Simulation summary

r2SCAN meta-GGA run on Sr2IrInO6 (C2/m) finished: net moment = 0.20 μB/atom
r2SCAN meta-GGA run on Hf2TiVO8 (Pmmm) finished: net moment = 0.08 μB/atom
r²SCAN+rVV10 run on MoSn2S4Se2 (C2/m) finished: net moment = 0.22 μB/atom
MS2 run on HfTa2VO8 (C222), at 9 GPa finished: net moment = 0.22 μB/atom
HSE12s run on Mn3IrRhSe8 (Cm), at 2 GPa (remark: not the ground state) finished: net moment = 0.85 μB/atom
DFT (PBEsol) run on Mg6MnAs2 (P-62m), +0.75% uniaxial strain along [0001] finished: net moment = 0.40 μB/atom
MS-B86bl run on FeRhPt (I4mm), +3.6% shear strain between [001] and [100] (remark: not the ground state) finished: net moment = 1.15 μB/atom
rMS-RPBEl run on Ni4Pt4Cu (I4/mmm) finished: net moment = 0.50 μB/atom